DFT results

crystal	space group	functional	remark	enthalpy of formation [eV atom⁻¹]
NbAlSr2O6	#123	SevenNet-l3i5+D3(BJ) (machine-learned potential)	-	-2.99
Sr3Ni2O5	Immm	DFT-PBEsol	-	-2.09
SnCaCl6	#149	MACE-MPA-0 (machine-learned potential)	-	-1.56
CuZn2Au9	#65	vdW-DF2	doubtful: it includes the strain energy of another functional's geometry	0.07
Co3GeO4	I-42m	TM	doubtful: it includes the strain energy of another functional's geometry	-0.86
ZrSrP2O8	#164	MACE-MPA-0+D3(BJ) (machine-learned potential)	-	-3.00
Sc4ZrCd5	P4/mmm	TM	doubtful: the cell isn't fully relaxed	-0.25
Sc2Sr3O5Te	#123	DFT-PBEsol	-	-3.01